Computed values

Within PBEsol + Landauer transport, fcc-Ir bicrystal with interstitial O at the asymmetric Σ27 (1 $\bar{4}$ 1)/($\bar{1}$1 $\bar{4}$ 5) interface, 35.4° misorientation (site 112 of 123, sorted from most to least stable with an ML potential, 1.06 solute atoms nm⁻²) (remark: the same calculation in r2SCAN missed its lab check on pure metals' clean boundaries) is found to have a RA_doped − RA_clean of 0.101 fΩ m², an area-specific resistance of 0.711 fΩ m², an electron reflection coefficient R (mean), (1 $\bar{4}$ 1) side incidence of 59.7 %, an electron reflection coefficient R (mean), ($\bar{1}$1 $\bar{4}$ 5) side incidence of 59.0 % and a Landauer conductance per unit cross-sectional area of 0.8341 ×10¹⁵ S/m².
Within PBEsol + spin-orbit coupling + Landauer transport, Ti at the Σ9 (114)[1-10] symmetric tilt grain boundary in bcc W (substituting for W, 1.17 solute atoms per nm²) (remark: the same calculation in r2SCAN missed its lab check on pure metals' clean boundaries; may not be converged) is found to have a RA_doped − RA_clean of -0.040 fΩ m², an area-specific resistance of 1.55 fΩ m², a mean probability of electron backscattering at the interface of 55.6 % and a Landauer conductance per unit cross-sectional area of 0.3583 ×10¹⁵ S/m².
Within r2SCAN + Landauer transport, the manganese-containing Σ = 7 (321)[$\bar{1}$11] symmetrical tilt boundary in body-centred cubic Mo (substituted for Mo, areal solute concentration 2.69 atoms/nm²) (remark: this method missed its lab check on pure metals' clean boundaries; the solute changed the boundary's structure; the functionals differ widely on the added resistance; what a magnetic solute adds depends strongly on the functional; the functionals differ on the solute's moment; may not be converged) is found to have a RA_doped − RA_clean of 0.178 fΩ m², an area-specific resistance of 0.945 fΩ m², a mean probability of electron backscattering at the interface of 52.9 % and a Landauer conductance per unit cross-sectional area of 0.5602 ×10¹⁵ S/m².
Ru at the Σ3(112)[1$\bar{1}$0] symmetric tilt GB in fcc Rh (substituted for Rh, areal solute concentration 5.65 atoms/nm²) was studied in LAK + Landauer transport (remark: the same calculation in r2SCAN missed its lab check on pure metals' clean boundaries; the solute hardly binds there; the solute's site lies off the boundary plane; may not be converged), where its RA_doped − RA_clean equals 0.066 fΩ m², its area-specific resistance equals 0.414 fΩ m², its mean probability of electron backscattering at the interface equals 49.1 % and its Landauer conductance per unit cross-sectional area equals 1.187 ×10¹⁵ S/m².
(011)-twinned MnP-type NiSi with Ni replaced by Ti at the twin boundary (3.01 solute atoms/nm²) was studied in LAK + Landauer transport (remark: the same calculation in r2SCAN missed its lab check on pure metals' clean boundaries; the functionals differ widely on the added resistance; may not be converged), where its RA_doped − RA_clean equals -0.22 fΩ m², its area-specific resistance equals 1.66 fΩ m², its mean probability of electron backscattering at the interface equals 48.2 % and its Landauer conductance per unit cross-sectional area equals 0.2899 ×10¹⁵ S/m².
the Ti_Al defect at the Σ9 (221)[1$\bar{1}$0] symmetric tilt GB in CsCl-type NiAl (1.35 solute atoms/nm²) was studied in LAK + Landauer transport (remark: the same calculation in r2SCAN missed its lab check on pure metals' clean boundaries; a lower structure may exist; may not be converged), where its RA_doped − RA_clean equals 0.030 fΩ m², its area-specific resistance equals 1.21 fΩ m², its mean probability of electron backscattering at the interface equals 56.1 % and its Landauer conductance per unit cross-sectional area equals 0.4647 ×10¹⁵ S/m².
Within LAK + Landauer transport, the Ta-doped Σ13 (320)[001] symmetric tilt GB in fcc Cu (substituted for Cu, areal solute concentration 1.45 atoms/nm²) (remark: the same calculation in r2SCAN missed its lab check on pure metals' clean boundaries; may not be converged) is found to have a RA_doped − RA_clean of 0.294 fΩ m², an area-specific resistance of 0.414 fΩ m², a mean probability of electron backscattering at the interface of 32.5 % and a Landauer conductance per unit cross-sectional area of 0.7848 ×10¹⁵ S/m².
Within r2SCAN + Landauer transport, Ta_Sc at the Σ3 (112)[1$\bar{1}$0] STGB in L1₂ Al$_{3}$Sc (1.22 solute atoms/nm²) (remark: this method missed its lab check on pure metals' clean boundaries; may not be converged) is found to have a RA_doped − RA_clean of 0.070 fΩ m², an area-specific resistance of 1.85 fΩ m², a mean probability of electron backscattering at the interface of 50.9 % and a Landauer conductance per unit cross-sectional area of 0.2758 ×10¹⁵ S/m².